Calculated properties

| crystal | symmetry | system | functional | remark | result |
|---|---|---|---|---|---|
| the gas-phase ion-pair formation e⁻ + Mg(NCO)2 → Mg(NCO)⁺ + NCO⁻ + e⁻ | - | - | r2SCAN-D4//ωB97X-D3(BJ) | not checked against measurements | thermodynamic threshold energy at 0 K 9.05 eV |
| bare (111)-oriented rhodium surface | - | C atom (bonded to 2 O and C) of intact adsorbed acetic acid, coverage 1.01 per nm² | r2SCAN+rVV10 | - | C-O bond length (min) 1.24 Å; longest C–O bond length 1.31 Å; internuclear distance of the carbon-carbon bond 1.49 Å; height above the topmost non-hydrogen atom of the adsorbate-free surface 3.1 Å |
| Cu at the Σ3 (111)[1-10] symmetric tilt grain boundary (coherent twin) in fcc Ir | - | substituting for Ir, 5.21 solute atoms per nm² | r2SCAN + Landauer transport | this method missed its lab check on pure metals' clean boundaries; may not be converged | impurity-induced excess boundary resistance (resistance × area) 0.398 fΩ m²; AR 0.496 fΩ m²; mean electron reflectivity 48.5 %; Landauer conductance per unit area 0.9767 ×10¹⁵ S/m² |
| gaseous WMe3⁺ | - | triplet, cation of: trimethyltungsten | ωB97X-D3(BJ) | a ground state's spin is unsure | shortest W–C bond length (central atom to ligand) 2.018 Å; maximum centre-to-ligand W–C distance 2.043 Å; min ∠C-W-C 108 degrees; largest carbon–tungsten–carbon bond angle 118 degrees |
| slab model of the antipolar orthorhombic Pbca Hf0.5Zr0.5O2 (100) surface (free-standing, 6 cation layers) | - | indexed on a 10.0 × 5.2 × 5.1 Å cell, Hf and Zr in alternate planes, at -3% biaxial strain, bare | r2SCAN+rVV10 | this method missed its lab check; it may have no barrier to the lower form; only metastable | percent change in the distance between cation planes 1 and 2 with respect to the bulk (counting inward from each surface and averaging the two) 11.1 %; percent change in the distance between cation planes 2 and 3 with respect to the bulk (counting inward from each surface and averaging the two) 0.1 %; percent change in the distance between cation planes 3 and 4 with respect to the bulk (counting inward from each surface and averaging the two) 0.2 % |
| bare (110)-oriented molybdenum surface | - | surface Mo atom (bonded to 10 Mo, and to F of the adsorbate; level with the adsorbate-free surface's top heavy atom; one of 6 alike) beside reacted NF3 (split into N (on Mo) and 3 × F (on Mo)), coverage 0.89 per nm² | RPBE ΔSCF on r2SCAN+rVV10 geometries | its lab check passed, but had no case like this; other products may be lower | Mo 3d5/2 core-electron binding energy (CEBE) from E_F on a scale anchored to one measured line 227.81 eV; binding energy offset of the molybdenum 3d5/2 photoemission peak from the substrate's own peak -0.08 eV |
| polar orthorhombic (Pca21) Hf0.5Zr0.5O2 with N on 1.56% of the anion sites and F on 1.56% of the anion sites | - | stress-free, one quasi-random Hf16Zr16O62NF cell | GGA-PBEsol | not checked against measurements | polycrystalline bulk modulus in the Hill approximation 216 GPa; modulus of rigidity (Hill average) 108 GPa |
| LiZrSe2 | P-3m1, trigonal | r2SCAN structure | r2SCAN + SOC + Boltzmann transport with a constant mean free path | the same calculation in r2SCAN missed its lab check; the lattice has imaginary phonons at 295 K in one or more functionals; so anisotropic that a polycrystal's value can lie far from the mean | apparent carrier conc. n_Hall at 295 K (from magnitude of avg. R_H) 2.29 ×10²² cm⁻³; Hall mobility at 295 K normalized to a 1 nm mean free path 1.54 cm2/V·s |